Computed values

According to LDA, a neutral Ti vacancy in rhombohedral ordered Zr0.5Ti0.5N in R-3m (32-atom cell) has an average outward relaxation of the first-neighbor shell around the defect of 0.091 angstrom and a largest atomic shift in the host crystal of 0.104 angstrom.
According to PBE, the trigonal C1 Ge2 Si3(11-20) surface in P3m1 (3.6 Å film) has an electron affinity (EA) of 4.3 eV.
According to r²SCAN+rVV10, a neutral S-on-Se antisite (site 1 of 3) in Sb4SSe3Te2 in P1 (30-atom cell, from the pure elements) (remark: doubtful: it includes the strain energy of another functional's geometry) has a formation energy of 0.0 eV.
At the PBEsol level, O substituting for N (site 3 of 5) in GaAlB3N5 in R3m (20% O) shows a unit-cell parameter a of 2.752 angstrom, a c-axis lattice parameter of 40.06 angstrom, an average distance from the dopant site to its 4 nearest neighbors of 1.980 angstrom and a ΔV/V (per-atom volumes) of 11.91 %.
At the LDA level, Sb substituting for Sn (site 2 of 2) in Sn2GeSiO8 in Cmm2 (1 in 4) shows a calculated largest energy gap near the Fermi level of 0.737 eV and a calculated energy gap between occupied and unoccupied states of 0.000 eV.
According to PBE, tetragonal copper titanium sulfide CuTi2S4 in I41/amd (remark: doubtful) has an average DOS within approximately ±0.4 eV of the Fermi level of 0.480 states/eV per atom.
According to PBE, HfGeN2O in Cc has an average volume per atom of 17 A^3/atom.
According to r2SCAN, substitutional Fe on the Cr site in rhombohedral chromium fluoride CrF3 in R-3c (1 in 8) has a net magnetic moment of the simulation cell (spin only) of 26 μ_B and a maximum site-projected spin moment of 4.288 μ_B.
According to HSE06@PBE, a sheet of monoclinic indium gallium selenide In5GaSe6 in Cm (2 layers) (remark: doubtful) has a VBM depth below vacuum of 5.9 eV.
At the PBE level, the orthorhombic hafnium zirconium nitride HfZr2N3(001) surface in Immm (4.8 Å film) shows a workfunction of 3.1 eV.
According to PBE, the cementite-type Pd3P(010) surface (11.1 Å film) has a workfunction of 4.3 eV.
According to LDA, hexagonal lanthanum yttrium chloride LaYCl6 in P-6 (remark: doubtful) has a conduction-band effective mass of 3.00 mₑ.
At the LAK level, tetragonal RuNiAl2 intermetallic in P4/mmm shows an average DOS within approximately ±0.4 eV of the Fermi level of 0.341 states/eV per atom.
At the PBEsol level, tetragonal B2 C1 Lu1 Ni2 in I4/mmm shows an average DOS within approximately ±0.2 eV of the Fermi level of 0.476 states/eV per atom.
According to PBEsol, substitutional Ba on the Y site in rhombohedral lanthanum yttrium oxide LaYO3 in R32 (1 in 6) has a ΔE_sub of 4.3 eV.
At the MACE-MPA-0 (machine-learned potential) level, PdPtSi2 in Pmn21 shows a heat of formation of -0.6 eV per atom.